Simulation summary

Formula	Space group	System	Theory	Remark	Result
half-monolayer (2×1) phase of O in triply coordinated sites on Mo(110)	-	C atom (bonded to O and Ru, and to 2 Mo of the surface) of intact adsorbed tricarbonyl(2,3-dimethylbutadiene)ruthenium, coverage = 0.89/nm2	r2SCAN+rVV10	at best metastable, as a reacted form is lower	bonded C–O distance 1.25 Å; bonded C–Ru distance 2.03 Å; min. C-Mo bond length (to surface) 2.22 Å; d<sub>max</sub>(C–Mo_surf) 2.25 Å; height relative to the topmost heavy atom of the surface before adsorption 0.7 Å
Ir(111) with one fcc-bound O atom per four top-layer Ir atoms (2×2 periodicity)	-	C atom (bonded to O and Co, and to Ir of the surface) of intact adsorbed CoCp(CO)2, coverage = 0.98/nm2	r2SCAN+rVV10	partly dissociated, with a bond stretched by over 18%; at best metastable, as a reacted form is lower; a bond of the surface opens	bonded C–O distance 1.17 Å; bonded C–Co distance 1.98 Å; C–Ir(surf) bond length 1.94 Å; height relative to the topmost heavy atom of the surface before adsorption 0.9 Å
bixbyite In2O3	Ia-3	C on O's site next to Mo on In's site, charge +3, C1 symmetry	PBEsol at r2SCAN's lattice	-	d(C–O) at the defect 1.329 Å
bare NiSi (010) substrate (Pnma axes, b < a, c)	-	C atom (in C3H5O; bonded to O and C, and to Si and Ni of the surface) of reacted EtCOOH (split into C3H5O (on Ni and Si) and OH (on Si)), coverage = 0.89/nm2	r2SCAN+rVV10	the thin slab distorts; the surface is metastable, as it has a lower form; other products may be lower	bonded C–O distance 1.39 Å; C-C bond distance 1.50 Å; C–Si(surf) bond length 1.86 Å; C–Ni(surf) bond length 2.15 Å; height relative to the topmost heavy atom of the surface before adsorption 1.4 Å
dimerized Si(100) (2×1) with a monolayer of H, one on each dimer atom	-	C atom (in CO; bonded to O, and to 2 Si of the surface) of reacted CO (inserted into a surface Si-Si bond), coverage = 0.85/nm2	r2SCAN+rVV10	other products may be lower	bonded C–O distance 1.21 Å; C–Si(surf) bond length 1.96 Å; height relative to the topmost heavy atom of the surface before adsorption 1.1 Å
amorphous Al2O3 with 7.2 OH per nm²	-	C atom (bonded to O and Co; one of 2 alike) of intact adsorbed CoCp(CO)2, coverage 0.90 per nm²	r2SCAN+rVV10	one small patch, and a learned potential made the glass; the surface is metastable, as it has a lower form	bonded C–O distance 1.15 Å; bonded C–Co distance 1.73 Å; height relative to the topmost heavy atom of the surface before adsorption 2.3 Å
monoclinic Ga<sub>2</sub>O<sub>3</sub>	-	v<sub>O</sub>-C<sub>O</sub> pair, q = +2, at one 3-coordinate O site and one 4-coordinate O site, point group C1	r2SCAN	the structure may be metastable in r2SCAN	d(C–O) at the defect 1.575 Å; total spin moment m<sub>spin</sub> 0 μ_B
α-cristobalite SiO2(101) with 4.9 single silanols per nm²	-	C atom (in C8H8O2Ru; bonded to O and Ru; one of 2 alike) of the adsorbed product of the step Ru(chd)(CO)3 → Ru(chd)(CO)2* + CO (chd = 1,3-cyclohexadiene), coverage 0.61 per nm²	r2SCAN+rVV10	the product may have lower forms	bonded C–O distance 1.16 Å; bonded C–Ru distance 1.87 Å; height relative to the topmost heavy atom of the surface before adsorption 1.0 Å